{"compound": "Si(100)-(2×1) fully covered by NH2–Si–Si–H dimers, all oriented the same way within the row", "system": "etch step (*Si)2(*SiH)Si(NH2) + HF(g) → (*Si)(*SiH)SiF(NH2) + *SiH (HF breaking the Si-Si back bond), cell area 1.18 nm²", "method": "r2SCAN+rVV10", "change in the cell's outward dipole (at the transition state, from the surface before the step) [e Å]": 0.08, "Hirshfeld charge of the reacting F atom (at the transition state) [e]": -0.22, "Hirshfeld charge of the reacting H atom (at the transition state) [e]": 0.00}
{"compound": "H_i near the a-HfO2/a-InGaZnO4 interface", "system": "site in a-InGaZnO4 at 6.8 Å from interface no. 1, coordinated by 1 O in the +1 state and by 1 O in the -1 state", "method": "HISS", "remark": "one site in one model; shallow levels aren't counted", "stable charge across the gap of amorphous InGaZnO4 [e]": 1}
{"compound": "free-standing Hf0.5Zr0.5O2 slab (parent phase: antipolar orthorhombic Pbca, orientation: (211), cation layers: 5)", "system": "hkl relative to a 10.0 Å × 5.2 Å × 5.1 Å cell, alternating Hf and Zr cation planes, each surface covered with 8 H2O per 90 Å² cell", "method": "LDA on r2SCAN+rVV10 geometries", "remark": "the same calculation in r2SCAN+rVV10 missed its lab check", "surface energy (mean of both faces, relative to the crystal and free H2O at 0 K) [J/m²]": -0.68, "energy change from the bare film (per H2O taken up, negative if favorable) [eV]": -1.529}
{"compound": "gaseous ZrCpH", "system": "name: (cyclopentadienyl)hydridozirconium", "method": "r2SCAN-D4//ωB97X-D3(BJ)", "remark": "not checked against measurements; a ground state's spin is unsure", "adiabatic electron affinity [eV]": 0.70, "anion vertical detachment energy [eV]": 0.70}
{"compound": "amorphous InGaZnO_x (In/Ga/Zn molar ratio 1/1/2)", "system": "O atom (neighbours Ga at 1.81 Å (which has 4 O), Zn at 2.04 Å (4 O), Zn at 2.14 Å (4 O), In at 2.15 Å (6 O); 2.49 Å from the defect) at interstitial H (charge -1; as H on metal; nearest metals Zn at 1.7 Å, Zn at 1.7 Å, Ga at 2.5 Å, Zn at 3.0 Å and Ga at 3.2 Å)", "method": "DFT-r2SCAN", "remark": "such values missed their lab check; a learned potential made the glass; usually not the lowest form at this charge; the sign means little, as η is near 1", "quadrupole coupling C_Q of ¹⁷O [MHz]": -3.98, "field-gradient asymmetry η": 0.99}
{"compound": "anatase TiO2 co-doped with 2 Ga and 2 Ta on Ti sites per 8 formula units", "system": "lowest in energy of the arrangements tried, cell shape and volume relaxed", "method": "DFT-PBEsol", "remark": "the same calculation in r2SCAN+rVV10 missed its lab check; these methods wrongly put other TiO2 phases below rutile", "energy relative to the rutile phase [meV per formula unit]": -29.7}
{"compound": "Ce-doped t-ZrO2 (P42/nmc) at 6.25% of cation sites, with dopants filling successive neighbouring cation planes perpendicular to the polar-phase c axis", "system": "no external stress, supercell composition Zr30Ce2O64", "method": "r2SCAN+rVV10", "volume per cation site [Å³]": 33.99}
{"compound": "2H-WS2", "space_group": "P63/mmc", "system": "Nb on W's site, with the pure elements as reservoirs", "method": "r2SCAN+rVV10 with HSE06 band edges", "remark": "not checked against measurements", "formation energy with Fermi level in mid gap [eV]": -1.52, "most stable charge with Fermi level in mid gap [e]": -1}
{"compound": "underdense amorphous InGaZnO4 of density 5.24 g/cm³", "system": "O atom (bonded to 1 In, 1 Ga and 2 Zn at 1.94 to 2.16 Å), defect-free quenched configuration #1", "method": "r2SCAN with semicore states", "remark": "such values missed their lab check; a learned potential made the glass; the sign means little, as η is near 1", "quadrupole coupling C_Q of ¹⁷O [MHz]": 2.80}
{"compound": "(101)-oriented α-cristobalite SiO2 with a single-silanol surface concentration of 4.9 × 10¹⁴ cm⁻²", "system": "Mo atom (in Cl2MoO; bonded to O and 2 Cl, and to 2 O of the surface) of the adsorbed product of the step O-MoOCl3* + H → O-MoOCl2* + HCl (earlier: MoOCl4 binds at O-H and loses Cl as HCl), coverage = 0.61/nm2", "method": "r2SCAN+rVV10", "remark": "the product may have lower forms", "bond length Mo-O [Å]": 1.66, "shortest bond length Mo-Cl [Å]": 2.29, "longest bond length Mo-Cl [Å]": 2.32, "shortest bond length Mo-O (to the surface) [Å]": 1.91, "longest bond length Mo-O (to the surface) [Å]": 2.35, "height above the adsorbate-free surface's top heavy atom [Å]": 1.3}
{"compound": "β-Si3N4(0001) surface terminated with 6.0 NH2 and 6.0 NH per nm²", "system": "band of the bend of NH bonded to two Si (mixed with the wag of NH2 bonded to Si; the lower in wavenumber of 2 such; one mode per cell) at the reacting site after the step N-H* + MoCl5 → N-MoCl4* + HCl, 1.5 nm² surface cell", "method": "rev-vdW-DF2", "remark": "not checked against measurements; the product may have lower forms; less sure, as it couples to atoms that were held", "infrared intensity (per cell, field normal to the surface) [km/mol]": 1.5}
{"compound": "Pca2₁ Hf0.5Zr0.5O2 with 3.12% Ba on cation sites, compensated by vacancies on 1.56% of O sites", "system": "(001) film, -1% biaxial strain, Zr16Hf15BaO63 SQS cell, single domain, axis 1 = long axis, axis 3 ∥ P (fluorite reference)", "method": "r2SCAN+rVV10", "remark": "not checked against measurements", "piezoelectric constant d33,f of a clamped film (along its normal) [pm/V]": -3.34}
{"compound": "fluorinated α-Al2O3(0001) (15.3 bridging F/nm²) with adsorbed CF2", "system": "adsorbed without dissociation, 0.73/nm²", "method": "r2SCAN+rVV10", "deformation energy of the surface [eV]": 0.00, "deformation energy of the adsorbate [eV]": 0.00, "interaction energy of the deformed adsorbate and surface [eV]": -0.18, "nonlocal dispersion term of the adsorption energy [eV]": -0.12, "zero-point energy change on adsorption [eV]": 0.02, "highest harmonic wavenumber of the adsorbate [cm-1]": 1210}
{"compound": "3C-SiC", "space_group": "F-43m", "system": "(B_Si + Al_Si) complex, 3C polytype, charge state 0, point group Cs", "method": "PBEsol at r2SCAN's lattice", "mean distance from B to 3 C neighbours (for the defect's B) [Å]": 1.670}
{"compound": "junction of two Si-terminated CaF2-type CoSi2(111) electrodes separated by a layer of F with an areal density of 8.2 atoms nm⁻²", "system": "stack given from the bottom upwards, close-packed rows parallel, two leads in alignment", "method": "DFT-r2SCAN", "remark": "an idealized interface; a lower structure may exist", "net Bader charge per area of the F [e/nm²]": -7.7}
{"compound": "gas-phase reaction MoOF3 → MoOF2 + F", "method": "ωB97M(2)//PBE0-D3(BJ)", "bond dissociation enthalpy at 298 K [kJ/mol]": 451.4}
{"compound": "cubic Y2O3", "space_group": "Ia-3", "system": "vanadium (V, which isn't a vacancy) on Y's site, on the 24d site with 6 O neighbours at a mean 2.28 Å", "method": "r2SCAN with HSE06 band edges", "remark": "such peaks were too low in GaN; this method missed its lab check on levels", "emission peak if radiative (hole capture at charge 0) [eV]": 1.80}
{"compound": "interstitial H near the interface of pseudomorphic Al0.25Ga0.75N on GaN(0001)", "system": "0.1 Å into the Al0.25Ga0.75N from interface 2, the N face, (000-1), of GaN against Al0.25Ga0.75N, bonded to 1 Ga + 1 N at charge +1, bonded to 1 Al + 2 Ga at charge -1", "method": "DFT-HSE06", "remark": "one site in one model; its depth differs with its charge; this method missed its lab check; includes rebonding", "mass-weighted displacement ΔQ between the charge states (+1/-1) [amu^½ Å]": 7.5}
{"compound": "splitting of CoCl(NH2)⁺ in vacuum into neutral CoCl and the NH2 cation", "method": "ωB97M-V//ωB97X-D3(BJ)", "remark": "not checked against measurements; unsure, as CCSD(T) disagrees; a ground state's spin is unsure", "dissociation energy at 0 K [eV]": 5.12}
{"compound": "hydroxylated m-HfO2(001) at a bridging OH coverage of 7.6 nm⁻²", "system": "surface O atom (bonded to 2 Hf, and to Hf of the adsorbate; 0.6 Å below the adsorbate-free surface's top heavy atom; one of 2 alike) beside the adsorbed product of the step O-H* + Hf(NEtMe)4 → O-Hf(NEtMe)3* + HNEtMe, coverage = 0.95/nm2", "method": "PBEsol ΔSCF on r2SCAN+rVV10 geometries", "remark": "its lab check passed, but had no case like this; the product may have lower forms", "core-level O 1s binding energy (from the vacuum level of the adsorbate-free surface, calibrated to one measured line) [eV]": 534.95, "core-level O 1s binding-energy shift (relative to the substrate's own line) [eV]": -0.46}
{"compound": "β-Ga2O3", "system": "Mn_Ga center, charge +1, spin 3/2, on the Ga site with 6 O at a mean 2.00 Å, about Cs symmetry, nucleus: O with 2 Ga at 1.87 to 2.00 Å and 1 Mn at 1.88 Å, 1.88 Å from the atom with the most spin, mean of 2 alike", "method": "DFT-HSE06", "isotropic ¹⁷O hyperfine coupling a [MHz]": -0.05, "axial ¹⁷O hyperfine coupling b (A∥ = a + 2b) [MHz]": 4.27, "quadrupole coupling eQVzz/h of ¹⁷O [MHz]": 5.97, "field-gradient asymmetry η": 0.63, "net spin on the atom (in its Voronoi cell) [electrons]": 0.006, "net p spin on the atom (in its PAW sphere) [electrons]": -0.007}
{"compound": "regular Si-N bond near the interface of Si2N2O on Si(001)", "system": "2.2 Å into the amorphous Si2N2O from interface 1, total charge 0, reaction: Si-N + HF → Si-F + H-N", "method": "DFT-r2SCAN", "remark": "one path at one site in one model; the bonds that change differ from those named; may include a change elsewhere in the stack; more than one step, with one saddle converged; only H's modes are counted, with one too many at the saddle; not checked against measurements", "zero-point correction to the forward barrier (with hydrogen) [eV]": -0.004, "zero-point correction to the forward barrier (with deuterium) [eV]": -0.003, "zero-point correction to the reverse barrier (with hydrogen) [eV]": -0.013, "zero-point correction to the reverse barrier (with deuterium) [eV]": -0.009, "zero-point correction to the reaction energy (with hydrogen) [eV]": 0.009, "zero-point correction to the reaction energy (with deuterium) [eV]": 0.006}
{"compound": "Si2N2O", "space_group": "Cmc21", "system": "vacancy of N, net spin 0 μB at charge -1 and 1 μB at charge -2", "method": "r2SCAN + one-dimensional multiphonon theory with HSE06 coupling", "remark": "such values missed their lab check badly, and real capture can be far faster", "direct multiphonon capture cross-section at 300 K (electron capture at charge -1) [cm²]": 8.1e-20}
{"compound": "zinc blende Ge0.5Si0.5", "system": "Be_Si center, ordered host, 1×10²⁰ defects per cm³ in charge state -2, excluding free-carrier scattering", "method": "PBEsol (partly with r2SCAN force constants) + T-matrix and Boltzmann transport", "remark": "the same calculation in r2SCAN missed its lab check on dopants that give free carriers; the change in the bonds probably reaches beyond the atoms calculated; the real, disordered material conducts heat much less well", "reduction of the lattice thermal conductivity at 300 K [%]": 24, "added thermal resistivity at 300 K [m K/kW]": 2.8}